Calculated properties

| crystal | space group | case | theory | remark | result |
|---|---|---|---|---|---|
| free pair of neutral niobium and tin atoms | - | collision: head-on, energy: CM frame, electronic state: lowest found | scalar-relativistic LDA | not checked against measurements | distance of closest approach (at 1000 eV) 0.699 Å; distance of closest approach (at 3000 eV) 0.4967 Å |
| the gas-phase dissociative electron attachment e⁻ + Ni(O)H → NiH⁻ + O | - | - | CCSD(T)//ωB97X-D3(BJ) | not checked against measurements; a ground state's spin is unsure | thermochemical threshold energy at 0 K 2.56 eV |
| amorphous Si36N22C28H54 (SiCN:H, [H] = 39 at.%) | - | reaction Si-CH3 + HBr → Si-Br + CH4 of one molecule with one Si-CH3 bond, at one 1.88 Å bond picked for a low transition state, with the attacked Si bonded to 1 N and 3 C, and the leaving C to 3 H and 1 Si at angles of 106°, 112° and 116° to the bond, before the molecule comes | r2SCAN+rVV10 | the glass is a bond-switching model | Bader charge of the attacked Si 2.85 e; Bader charge of the leaving C -0.73 e |
| gaseous FeCpEt(CO) | - | name: carbonyl(cyclopentadienyl)(ethyl)iron | ωB97M-V without VV10//ωB97X-D3(BJ) | a ground state's spin is unsure | dipole moment 1.80 D |
| amorphous ternary oxide containing indium and zinc in a mole ratio of 1 to 2 | - | O atom (neighbours Zn at 1.99 Å (which has 5 O), Zn at 2.00 Å (4 O), Zn at 2.01 Å (4 O), In at 2.15 Å (5 O); 2.54 Å from the defect) at interstitial H (charge -1; as H on metal; nearest metals Zn at 1.6 Å, Zn at 1.8 Å, Zn at 2.3 Å, Zn at 3.1 Å and In at 3.3 Å) | LAK on r2SCAN geometries | such values missed their lab check; a learned potential made the glass; usually not the lowest form at this charge; includes a lasting rearrangement of the glass | quadrupole coupling C_Q of ¹⁷O -1.92 MHz; field-gradient asymmetry η 0.81 |
| cubic indium phosphide | F-43m | Cl at the P position, [defect] = 1×10²⁰ cm⁻³, q = +2, ignoring scattering from mobile carriers | PBEsol (partly with r2SCAN force constants) + T-matrix and Boltzmann transport | the same calculation in r2SCAN missed its lab check on dopants that give free carriers; the defect's scattering is probably a little low | mean phonon-defect scattering rate from the force-constant change alone (0.5 THz) 0.11 ns⁻¹; mean phonon-defect scattering rate from the force-constant change alone (1 THz) 3.6 ns⁻¹; mean phonon-defect scattering rate from the force-constant change alone (1.5 THz) 47 ns⁻¹; mean phonon-defect scattering rate from the force-constant change alone (2 THz) 49 ns⁻¹; mean phonon-defect scattering rate from the force-constant change alone (3 THz) 140 ns⁻¹ |
| a free-standing (100) film of 8 cation layers cut from tetragonal (P42/nmc) ZrO2 | - | indexed on a 3.6 × 3.6 × 5.2 Å cell, with 1 × (O replaced by NH) on each face per 37 Å² cell | r2SCAN+rVV10 | not checked against measurements; it may have no barrier to the lower form; sensitive to the arrangement of H; only metastable | magnitude of the difference between its faces' vacuum levels 0.00 eV |
| 6-atom In cluster on a free-standing MoS2 monolayer with 1/16 of the top-layer S atoms removed | - | unreacted with the surface | PBEsol | the same calculation in r2SCAN+rVV10 missed its lab check; a larger cell may hold a lower, longer shape; the flat form isn't level | energy of the heaped or upright form less the flat-lying form 0.03 eV |
| (110)-oriented silicon with hydrogen surface termination outside the reaction site | - | band of the Ge-Si stretch of SiH2 bonded to Cl and Ge (mixed with the motion of the slab's own bonds; one mode per cell) at the reacting site before the step SiH2Cl* → SiH* + HCl(g) (at two bonded surface atoms (Ge-SiH2Cl and Ge-H)), supercell cross-section 1.3 nm² | rev-vdW-DF2 | less sure, as it couples to atoms that were held | harmonic wavenumber 324 cm-1 |
| junction of face-centered cubic aluminum (111) with NiSi(010) in the MnP structure | - | stacking from bottom to top, 4:1 coincidence cell, strain ≤ 2.2%, close-packed rows rotated by 14° from one crystal to the next | r2SCAN | an idealized interface | interlayer spacing (between the lower Al and the upper NiSi) 2.00 Å; shortest Al-Si distance (between the lower Al and the upper NiSi) 2.52 Å; shortest Al-Ni distance (between the lower Al and the upper NiSi) 2.49 Å |
| monoclinic hafnia | - | N–N defect pair (N(i)–N(i)), charge +4, Ci symmetry, local vibrational mode: the highest of 5, shared by the defect's N and N | r2SCAN | its lab check passed, but had no case like this | isotope shift of the harmonic wavenumber (¹⁵N in place of ¹⁴N at both of the defect's N) -28.7 cm-1 |
| Ru(0001)-(1×1)-H with H in all fcc hollows | - | C atom (bonded to 2 N, and to Ru of the surface) of intact adsorbed 1,3-dimethylimidazol-2-ylidene, coverage 0.99 × 10¹⁴ cm⁻² | r2SCAN on r2SCAN+rVV10 geometries | at best metastable, as a reacted form is lower | Bader charge of C (ground state) 0.88 e; Bader charge of C (with the core hole, counting its charge) -0.10 e; adsorbate's gain of Bader electrons with the core hole (which overstates the charge transfer) 0.82 |